{"compound": "bare W(110) vs. amorphous Si3N4 (4.3 nm⁻² NH2, 4.3 nm⁻² NH)", "system": "initial uptake of WCl5 after the inhibitor aniline (100 Pa; a full layer wherever it stays), precursor pressure at the surface 10 Pa", "method": "transition-state theory on rev-vdW-DF2//r2SCAN+rVV10 (no better than guessing on published processes)", "remark": "this method missed its lab check on sticking probabilities; first steps on ideal surfaces, not a film's selectivity; one patch of a glass that a learned potential made; the slab has a lower form; this approach missed its lab check on selectivity; uptake on W(110) may be too high", "log10 of the uptake rate ratio of W(110) to Si3N4 at 250 °C": 0.0, "log10 of the uptake rate ratio of W(110) to Si3N4 at 400 °C": 0.0, "log10 of the uptake rate ratio of W(110) to Si3N4 at 550 °C": 0.0}